Computed values

[r2SCAN] amorphous InGaZnO4 after uptake of one water molecule (molecular, or dissociative to give two OH), at a site beside a void where it rests at charge 0 as two hydroxyls, with O bonded to Zn at 2.03 Å, Zn at 2.20 Å, In at 2.29 Å, and O bonded to In at 2.18 Å, In at 2.19 Å (remark: a learned potential made the glass; not checked against measurements, and a related check on crystals missed; one site in one model): energy difference ΔE (two hydroxyls minus intact molecule) = -0.40 eV